First-principles data

NaAg4Cl5 (space group I4/mmm), (100) surface, 5.8 Å film by mTASK (remark: doubtful: the cells may differ in a second way, such as a distortion that only some of them made, so their differences needn't come from the stated change) → ionization energy 5.24 eV
InP (indium phosphide) (space group No. 136), (001) slab, 6.2 Å thin film by r²SCAN → ionization energy 5.28 eV; vs expt.: InP (phase not stated): ionisation energy 5.69 eV (photothreshold)
barium cadmium sulfide (BaCdS2) (space group No. 62), (001) slab, 6.9 Å thin film by HISS → ionization energy 6.96 eV
MgSO4 (space group I-4), (100) surface, 10.4 Å film by PBEsol → ionization energy 8.22 eV
Cu2ZrS3 (space group P21/m), sheet, 3 layers by HISS → ionization energy 6.34 eV
strontium osmium hydride (Sr2OsH6) (space group No. 225), (110) slab, 8.0 Å thin film by r2SCAN+SOC → ionization energy 3.66 eV
cesium iridium oxide (Cs4IrO4) (space group No. 12), (010) slab, 10.0 Å thin film by r²SCAN → ionization energy 2.89 eV
InGa2N2As(11-20) surface (space group No. 156), 7.1 Å thin film by HSE06 → ionization energy 5.39 eV
full-Heusler Sr2AuBi(110) surface, 11.1 Å thin film by HSE12s → ionization energy 3.24 eV
CdHg4Se4Te(100) surface (space group No. 119), 6.6 Å thin film by vdW-DF-cx → ionization energy 5.13 eV
VGaO3 (space group Cmcm), (010) surface, 6.0 Å film by r²SCAN (remark: not the ground state) → ionization energy 4.13 eV
PdN2O6 (space group No. 14), two-dimensional crystal, 1 monolayer by rVV10 → ionization energy 7.17 eV
Al4PAs2Sb(100) surface (space group No. 121), 5.7 Å thin film by r²SCAN → ionization energy 5.64 eV
In8Te2Se3S3, sheet by r2SCAN+rVV10 (remark: doubtful) → ionization energy 5.70 eV
ScBi2SbSe6, substitutional arsenic on the selenium site (site 2 of 6) in a sheet, 1/24 substitution by HISS (remark: doubtful) → ionization energy 6.38 eV
Li2MnTeO6(100) surface (space group No. 5), 4.7 Å thin film by PBEsol → ionization energy 5.08 eV
sodium aluminum selenide (NaAlSe2) (space group No. 122), (110) slab, 9.4 Å thin film by rev-vdW-DF2 → ionization energy 5.69 eV
RuAsSe(110) surface (space group No. 14), 8.2 Å thin film by MVS → ionization energy 5.21 eV
FrLiPo(100) surface (space group No. 129), 15.4 Å thin film by HSE12s+SOC → ionization energy 3.43 eV
Ca4BiTe2I(100) surface (space group No. 139), 15.8 Å thin film by vdW-DF2 → ionization energy 4.33 eV
magnesium gold gallium selenide (Mg2AuGaSe4) (space group No. 121), (100) slab, 5.9 Å thin film by LDA → ionization energy 5.89 eV
Ga3Al2N2Sb3(010) surface (space group No. 8), 3.8 Å thin film by PBEsol → ionization energy 5.19 eV
cesium zinc tin telluride (Cs2ZnSnTe4) (space group No. 121), (100) slab, 13.5 Å thin film by HSE12s+SOC → ionization energy 5.41 eV
LaSbO4 (lanthanum orthoantimonate) (space group No. 15), (001) slab, 4.1 Å thin film by HISS → ionization energy 7.00 eV
ZnWO4 (zinc tungstate), film with its surfaces parallel to the (001) planes, ~8 Å thick ({101} of the parent tetragonal lattice) by r²SCAN → ionization energy 7.41 eV
USb2O6 (space group No. 12), two-dimensional crystal, 2 monolayers by rVV10 → ionization energy 6.21 eV
cesium yttrium cadmium bromide (CsYCdBr6) (space group No. 149), (11-20) slab, 7.2 Å thin film by r²SCAN → ionization energy 7.02 eV
LaSO(110) surface (space group No. 64), 5.4 Å thin film by PBEsol+D3(BJ) → ionization energy 3.86 eV
zircon-type scandium vanadate(110) surface, 4.8 Å thin film by vdW-DF3-opt2 → ionization energy 8.01 eV
CsNaPtAs2 (space group Cmcm), (100) surface, 13.6 Å film by r²SCAN → ionization energy 2.63 eV
SnGe2 (space group C2/m), (100) surface, 12.6 Å film, hydrogen-capped by r²SCAN → ionization energy 4.41 eV
Bi2In2Sb2Te9 (space group C2/m), sheet, 1 layer by SOGGA → ionization energy 5.07 eV